Simulation summary

We ran MACE-MPA-0 (machine-learned potential) on Na2AlNiO4 (P2/m) (remark: not the ground state) and found that its arithmetic mean of the Voigt and Reuss shear moduli is 65.52 GPa, its aggregate Young's modulus Y (VRH) is 162.6 GPa, its highest phonon frequency at q = 0 for the cell used in the calculation is 545.5 cm^-1, its Poisson's ratio (Voigt–Reuss–Hill average) is 0.241, its vL (polycrystal) is 6.901 km s⁻¹ and its S-wave velocity of the polycrystalline material is 4.030 km s⁻¹.

When Sr3Cd2O5 (#71) is calculated with MACE-MPA-0 (machine-learned potential), the arithmetic mean of the Voigt and Reuss shear moduli is 37.20 GPa, the aggregate Young's modulus Y (VRH) is 96.34 GPa, the Poisson's ratio (Voigt–Reuss–Hill average) is 0.295, the vL (polycrystal) is 4.753 km s⁻¹, the S-wave velocity of the polycrystalline material is 2.564 km s⁻¹ and the elastic-constant Debye temperature TD is 333.6 K.

We ran MACE-MPA-0 (machine-learned potential) on Hf2FePtSb2 (#122) and found that its arithmetic mean of the Voigt and Reuss shear moduli is 43.65 GPa, its aggregate Young's modulus Y (VRH) is 118.5 GPa, its elastic stiffness constant C11 is 198.8 GPa, its elastic stiffness constant C12 is 114.4 GPa, its elastic stiffness constant C13 is 104.3 GPa and its elastic stiffness constant C33 is 205.9 GPa.

When InAlO3 (#194) is calculated with GGA-PBEsol, the arithmetic mean of the Voigt and Reuss shear moduli is 91.25 GPa, the aggregate Young's modulus Y (VRH) is 237.1 GPa, the elastic stiffness constant C11 is 298.6 GPa, the elastic stiffness constant C12 is 151.7 GPa and the elastic stiffness constant C13 is 138.7 GPa.

When Au3AlSbP (P21/m) is calculated with PET-MAD-S 1.6 (machine-learned potential), the arithmetic mean of the Voigt and Reuss shear moduli is 20.14 GPa, the aggregate Young's modulus Y (VRH) is 55.88 GPa, the Poisson's ratio (Voigt–Reuss–Hill average) is 0.388, the vL (polycrystal) is 3.149 km s⁻¹, the S-wave velocity of the polycrystalline material is 1.349 km s⁻¹ and the elastic-constant Debye temperature TD is 169.3 K.

When AlSeF (#2) (on the lattice of AlTeF) is calculated with rev-vdW-DF2, the arithmetic mean of the Voigt and Reuss shear moduli is 7.54 GPa, the aggregate Young's modulus Y (VRH) is 16.36 GPa and the Poisson's ratio (Voigt–Reuss–Hill average) is 0.085.

When La5Nb2O12 (C2/m) is calculated with MACE-MPA-0 (machine-learned potential), the arithmetic mean of the Voigt and Reuss shear moduli is 48.15 GPa, the aggregate Young's modulus Y (VRH) is 128.6 GPa, the Poisson's ratio (Voigt–Reuss–Hill average) is 0.335, the vL (polycrystal) is 5.706 km s⁻¹, the S-wave velocity of the polycrystalline material is 2.843 km s⁻¹ and the elastic-constant Debye temperature TD is 379.1 K.

When BaPdMnGa (R3m) is calculated with SevenNet-0 (machine-learned potential), the arithmetic mean of the Voigt and Reuss shear moduli is 16.85 GPa, the aggregate Young's modulus Y (VRH) is 45.29 GPa, the elastic stiffness constant C11 is 96.87 GPa, the elastic stiffness constant C12 is 50.66 GPa, the elastic stiffness constant C13 is 26.91 GPa and the elastic stiffness constant C33 is 57.85 GPa.

We ran r2SCAN+rVV10 on TaNiTe5 (#63) and found that its arithmetic mean of the Voigt and Reuss shear moduli is 18.52 GPa, its aggregate Young's modulus Y (VRH) is 47.62 GPa and its Poisson's ratio (Voigt–Reuss–Hill average) is 0.285.

We ran GGA-PBEsol on TiWO5 (#26) and found that its arithmetic mean of the Voigt and Reuss shear moduli is 15.56 GPa, its aggregate Young's modulus Y (VRH) is 40.02 GPa, its Poisson's ratio (Voigt–Reuss–Hill average) is 0.286, its vL (polycrystal) is 3.340 km s⁻¹ and its S-wave velocity of the polycrystalline material is 1.828 km s⁻¹.

We ran SevenNet-0 (machine-learned potential) on Pt4Cd3Al (I4/mmm) (on the lattice of Pt4Zn3Al) and found that its arithmetic mean of the Voigt and Reuss shear moduli is 54.53 GPa, its aggregate Young's modulus Y (VRH) is 153.5 GPa, its elastic stiffness constant C11 is 320.5 GPa, its elastic stiffness constant C12 is 231.8 GPa, its elastic stiffness constant C13 is 271.7 GPa and its elastic stiffness constant C33 is 312.8 GPa.

When Hf2NbGeO8 (#65) is calculated with GGA-PBEsol, the arithmetic mean of the Voigt and Reuss shear moduli is 105.7 GPa, the aggregate Young's modulus Y (VRH) is 268.1 GPa, the Poisson's ratio (Voigt–Reuss–Hill average) is 0.268, the vL (polycrystal) is 6.556 km s⁻¹, the S-wave velocity of the polycrystalline material is 3.690 km s⁻¹ and the elastic-constant Debye temperature TD is 540.0 K.

When FePt9Cu2 (#123) is calculated with EAM (force field), the arithmetic mean of the Voigt and Reuss shear moduli is 76.25 GPa, the aggregate Young's modulus Y (VRH) is 208.8 GPa, the elastic stiffness constant C11 is 335.2 GPa, the elastic stiffness constant C12 is 232.5 GPa, the elastic stiffness constant C13 is 232.4 GPa and the elastic stiffness constant C33 is 334.9 GPa.

When MgTaPd2 (#65) is calculated with PET-MAD-S 1.6 (machine-learned potential), the arithmetic mean of the Voigt and Reuss shear moduli is 47.91 GPa, the aggregate Young's modulus Y (VRH) is 128.3 GPa, the Poisson's ratio (Voigt–Reuss–Hill average) is 0.339, the vL (polycrystal) is 4.249 km s⁻¹, the S-wave velocity of the polycrystalline material is 2.098 km s⁻¹ and the elastic-constant Debye temperature TD is 278.6 K.

When CoNi3Cu2 (#156) is calculated with EAM (force field), the arithmetic mean of the Voigt and Reuss shear moduli is 72.27 GPa, the aggregate Young's modulus Y (VRH) is 186.9 GPa, the elastic stiffness constant C11 is 276.2 GPa, the elastic stiffness constant C12 is 104.0 GPa, the elastic stiffness constant C13 is 78.47 GPa and the elastic stiffness constant C33 is 282.1 GPa.

When WTiTa2O8 (#8) is calculated with PET-OMat-S (machine-learned potential), the arithmetic mean of the Voigt and Reuss shear moduli is 53.25 GPa, the aggregate Young's modulus Y (VRH) is 143.6 GPa, the Poisson's ratio (Voigt–Reuss–Hill average) is 0.349, the vL (polycrystal) is 5.591 km s⁻¹, the S-wave velocity of the polycrystalline material is 2.694 km s⁻¹ and the elastic-constant Debye temperature TD is 377.6 K.

We ran PET-OMat-S (machine-learned potential) on Mn2Co4AlSi (R-3m) and found that its arithmetic mean of the Voigt and Reuss shear moduli is 106.3 GPa, its aggregate Young's modulus Y (VRH) is 269.6 GPa, its elastic stiffness constant C11 is 360.8 GPa, its elastic stiffness constant C12 is 123.1 GPa, its elastic stiffness constant C13 is 96.79 GPa and its elastic stiffness constant C33 is 393.1 GPa.

We ran GGA-PBEsol on TiSn2O6 (#162) (on the lattice of ZrSn2O6) and found that its arithmetic mean of the Voigt and Reuss shear moduli is 89.68 GPa, its aggregate Young's modulus Y (VRH) is 221.8 GPa, its elastic stiffness constant C11 is 273.7 GPa, its elastic stiffness constant C12 is 111.1 GPa and its elastic stiffness constant C13 is 80.15 GPa.

When In2SiSTe2 (P3m1) is calculated with PET-MAD-S 1.6 (machine-learned potential), the arithmetic mean of the Voigt and Reuss shear moduli is 21.17 GPa, the aggregate Young's modulus Y (VRH) is 52.08 GPa, the elastic stiffness constant C11 is 76.05 GPa, the elastic stiffness constant C12 is 24.29 GPa, the elastic stiffness constant C13 is 18.50 GPa and the elastic stiffness constant C33 is 36.02 GPa.

We ran GGA-PBEsol on MnGa2Al6 (#189) and found that its arithmetic mean of the Voigt and Reuss shear moduli is 44.92 GPa, its aggregate Young's modulus Y (VRH) is 115.9 GPa, its elastic stiffness constant C11 is 181.9 GPa, its elastic stiffness constant C12 is 69.62 GPa, its elastic stiffness constant C13 is 51.54 GPa and its elastic stiffness constant C33 is 134.7 GPa.

When Sr2AuGa (#160) is calculated with PET-OMat-S (machine-learned potential), the arithmetic mean of the Voigt and Reuss shear moduli is 9.46 GPa, the aggregate Young's modulus Y (VRH) is 23.15 GPa, the elastic stiffness constant C11 is 51.50 GPa, the elastic stiffness constant C12 is 24.52 GPa, the elastic stiffness constant C13 is 4.30 GPa and the elastic stiffness constant C33 is 8.61 GPa.

We ran SevenNet-l3i5 (machine-learned potential) on NaRuO3 (#167) (remark: not the ground state) and found that its arithmetic mean of the Voigt and Reuss shear moduli is 39.37 GPa, its aggregate Young's modulus Y (VRH) is 108.3 GPa, its elastic stiffness constant C11 is 240.0 GPa, its elastic stiffness constant C12 is 130.5 GPa, its elastic stiffness constant C13 is 95.89 GPa and its elastic stiffness constant C33 is 200.7 GPa.

When MgCoIrSn (#216) is calculated with MACE-MPA-0 (machine-learned potential), the arithmetic mean of the Voigt and Reuss shear moduli is 55.19 GPa, the aggregate Young's modulus Y (VRH) is 146.6 GPa, the elastic stiffness constant C11 is 179.3 GPa, the elastic stiffness constant C12 is 123.7 GPa, the elastic stiffness constant C44 is 87.08 GPa and the Poisson's ratio (Voigt–Reuss–Hill average) is 0.328.

We ran MACE-MPA-0 (machine-learned potential) on ordered Ge0.8Si0.2C (#8) and found that its arithmetic mean of the Voigt and Reuss shear moduli is 87.49 GPa, its aggregate Young's modulus Y (VRH) is 223.2 GPa, its Poisson's ratio (Voigt–Reuss–Hill average) is 0.275, its Vickers hardness HV from an empirical formula is 13.21 GPa, its vL (polycrystal) is 7.363 km s⁻¹ and its S-wave velocity of the polycrystalline material is 4.100 km s⁻¹.